First-principles data

Task: estimate the DFT-r2SCAN result for V2Fe in P-3m1.
Answer: C11 222 GPa, C12 63.2 GPa, C13 65.5 GPa, C33 215 GPa, C44 83.5 GPa and C14 9.0 GPa

Task: estimate the DFT-r2SCAN result for SrRhBN in P4/nmm.
Answer: bulk resistivity times mean free path along the axis where the product is largest 895 ×10⁻¹⁶ Ω m²

Task: estimate the DFT-r2SCAN result for Cu2Mg7O9 in P-1.
Answer: principal EFG component Vzz at the Cu site -17.1 ×10²¹ V/m², asymmetry parameter of the electric field gradient at Cu 0.26, Cu quadrupolar coupling magnitude 91.0 MHz and highest nuclear quadrupole resonance frequency of copper 46.0 MHz

Q: What does r2SCAN+U give for Cs2Cr(SO4)2·6H2O in P2_1/c?
A: The ΔHf is -1.46 eV atom⁻¹.

Q: What does DFT-r2SCAN give for CoNi4 in I4/m?
A: The C16 is -47.6 GPa.

Task: estimate the DFT-r2SCAN result for LiEuLuS3 in C2/m.
Answer: average net Bader charge per Li atom 0.89 e, average net Bader charge per Eu atom 1.52 e, average net Bader charge per Lu atom 1.97 e and average net Bader charge per S atom -1.46 e

Task: estimate the DFT-r2SCAN result for V4RuIr5 in P4/mmm.
Answer: real relative permittivity (n² − k²) at 633 nm 0.55 and imaginary permittivity ε″ at 633 nm 33

Task: estimate the r2SCAN+rVV10 shifted to the HSE06 gap result for NaCa2PuBr8 in P2/m.
Answer: RI at 589 nm (37° from the c axis) 1.74, refractive index at 589 nm in a direction 37° from the a axis 1.74 and refractive index n along [010] at λ = 589 nm 1.77